Computed values

r2SCAN run on SnGeSi2O8 in P2/m finished: electron band mass = 0.33 m_e
HSE06 run on Be₂CuInTe₄ in I4̄2m, #121 finished: electron band mass = 0.33 m_e
r2SCAN run on Cd₄MgS₃Te₂ in R3m, #160 finished: electron band mass = 0.13 m_e
LAK run on KMg₄Sb₃ in R3̄m, #166 finished: electron band mass = 0.32 m_e
HLE16 run on AuSnAs in R3m, #160 finished: electron band mass = 0.06 m_e
rVV10 run on Nb₃VS₁₀ in Pm, #6 (remark: doubtful: the gap is so narrow that the bands may be inverted) finished: electron band mass = 0.38 m_e
MS1 run on wolframite-type MgMoO₄ finished: electron band mass = 1.75 m_e
TASK run on KBaSb in F4̄3m, #216 finished: electron band mass = 1.32 m_e
r2SCAN-L run on YSi₂TaO₈ in I4̄, #82 (remark: doubtful) finished: electron band mass = 5.36 m_e
r2SCAN run on Ba2SrAs2O8 in R-3m finished: electron band mass = 0.43 m_e
HSE06 run on AuCuIn₂Te₄ in I4̄2m, #121 finished: electron band mass = 0.04 m_e
LAK run on Ba₂MgSe₂I₂ in I4/mmm, #139 finished: electron band mass = 0.44 m_e
r2SCAN run on Na₂Al₂P₂S in C2/m, #12 (remark: doubtful) finished: electron band mass = 0.54 m_e
HSE06 run on Ca₃SeSiC₂ in Cmmm, #65 finished: electron band mass = 0.28 m_e
LDA run on Cd2HgZnTe4 in P-4m2 (remark: doubtful: the gap is so narrow that the bands may be inverted) finished: electron band mass = 0.03 m_e
r2SCAN+rVV10 run on RbK2ReO4 in I-4 (remark: doubtful) finished: electron band mass = 3.14 m_e
r2SCAN run on YAgTe₂ in C2/m, #12 (remark: doubtful) finished: electron band mass = 0.55 m_e
r2SCAN+SOC run on Cu₂MgSiSeTe₃ in Cm, #8 (remark: doubtful) finished: electron band mass = 0.36 m_e
r2SCAN run on Ca₄TeSe₃ in R3̄m, #166 finished: electron band mass = 0.39 m_e
LDA run on Cs₂Na₂SeIBr in I4mm, #107 finished: electron band mass = 0.34 m_e
r2SCAN run on LiMgHgSb in F-43m finished: electron band mass = 0.16 m_e
r2SCAN run on LiSrIrH6 in F-43m finished: electron band mass = 0.52 m_e
PBEsol run on Mg2KGaS4 in I-42m finished: electron band mass = 0.25 m_e
optB88-vdW run on CdAt₂ in R3̄m, #166 finished: electron band mass = 0.13 m_e
HSE06 run on Al₃PBiSb in P3m1, #156 finished: electron band mass = 0.19 m_e
rVV10 run on Al₂SnI₆ in R3, #146 finished: electron band mass = 1.32 m_e
LDA run on CsZnI₃ in Cmc2₁, #36 finished: electron band mass = 0.31 m_e
r2SCAN run on MgZn₄S₄Se in R3m, #160 finished: electron band mass = 0.20 m_e
r2SCAN+SOC run on K₂SeI₄ in I4/mmm, #139 finished: electron band mass = 0.49 m_e
PBEsol run on Mg₄SSe₂Te in P4̄m2, #115 finished: electron band mass = 0.20 m_e
PBEsol run on KGaSe2 in C2/c finished: electron band mass = 0.24 m_e
HSE06 run on Ag₂CaSnSe₄ in I4̄2m, #121 finished: electron band mass = 0.19 m_e